Computed values

| Crystal | Case | Method | Remark | Work function of the uncoated surface [eV] |
|---|---|---|---|---|
| bare Al(111) | ordered monolayer of the carboxylic acid C12H24O3 (R-COOH → RCOO* + ½ H2, R = 11-hydroxyundecyl), 4.15 molecules per nm², 2 per cell | r2SCAN+rVV10 on rev-vdW-DF2 geometries | not checked against measurements | 4.15 |
| bare Pt(111) | ordered monolayer of the phosphonic acid C6H7O3P (R-PO(OH)2 → RPO3H* + ½ H2, R = phenyl), 5 molecules per nm², 2 per cell | optB88-vdW on rev-vdW-DF2 geometries | not checked against measurements; noisy by about 0.05 eV | 5.98 |
| unmodified iridium (111) | ordered monolayer of the thiol C11H24OS (R-SH → RS* + ½ H2, R = 11-hydroxyundecyl), 3.93 molecules/nm², 1 per cell | optB88-vdW on rev-vdW-DF2 geometries | not checked against measurements; noisy by about 0.05 eV | 5.77 |
| unmodified nickel (111) | ordered monolayer of the phosphonic acid C6H7O3P (R-PO(OH)2 → RPO3* + H2, R = phenyl), 3.85 molecules/nm², 2 per cell | optB88-vdW on rev-vdW-DF2 geometries | not checked against measurements; noisy by about 0.05 eV | 5.38 |
| unmodified copper (100) | ordered monolayer of the thiol C7H8S (R-SH → RS* + ½ H2, R = benzyl), 5.26 molecules/nm², 2 per cell | BEEF-vdW on rev-vdW-DF2 geometries | not checked against measurements | 4.74 |
| bare Ru(0001) | ordered monolayer of the carboxylic acid C19H38O2 (R-COOH → RCOO* + ½ H2, R = octadecyl), 3.97 molecules per nm², 1 per cell | optB88-vdW on rev-vdW-DF2 geometries | not checked against measurements; noisy by about 0.05 eV | 5.32 |
| unmodified gold (111) | ordered monolayer of the alkyne C6H10 (R-C≡CH → RCC* + ½ H2, R = butyl), 4.58 molecules/nm², 1 per cell | optB88-vdW on rev-vdW-DF2 geometries | not checked against measurements; noisy by about 0.05 eV; without the herringbone reconstruction | 5.46 |
| pristine (110) face of RuO2 | ordered monolayer of the alcohol C12H26O (R-OH → RO* + H*, R = dodecyl, H* on a surface anion), 5.1 molecules/nm², 2 per cell | rev-vdW-DF2 | not checked against measurements; r2SCAN+rVV10's magnetism here may be an artefact | 5.70 |